First-principles data

crystal & system & functional & remark & log10(R_W(110)/R_SiO$_2$) for uptake at 150 °C & log10(R_W(110)/R_SiO$_2$) for uptake at 250 °C & log10(R_W(110)/R_SiO$_2$) for uptake at 350 °C \\
\hline
bare W(110) versus amorphous SiO2 with 4.1 OH per nm² & initial uptake of HfI4 after the inhibitor aniline (100 Pa; a layer with a one-molecule gap in each cell wherever it stays), precursor at 10 Pa & transition-state theory on optB88-vdW//r2SCAN+rVV10 (no better than guessing on published processes) & r2SCAN+rVV10 missed its lab check on sticking probabilities; first steps on ideal surfaces, not a film's selectivity; one patch of a glass that a learned potential made; the reference surface relaxed to a lower form; the slab has a lower form; this approach missed its lab check on selectivity; uptake on W(110) may be too high & 0.0 & 0.0 & 0.0 \\